{"formula": "amorphous SiO2 surface bearing 4.1 OH groups per nm²", "case": "MoO2Cl2 adsorbed on a full inhibitor layer of trimethoxy(propyl)silane (bound by Si(nPr)(OMe)3 + H* → SiC5H13O2* + CH4O; 2.8 per nm²), 1.45 nm² supercell", "xc": "transition-state theory on optB88-vdW//r2SCAN+rVV10", "remark": "not checked against measurements; one patch of a glass that a learned potential made; the slab has a lower form; with estimated vibrations", "log10(k_des/s⁻¹) for molecular desorption at 250 °C": 12.9}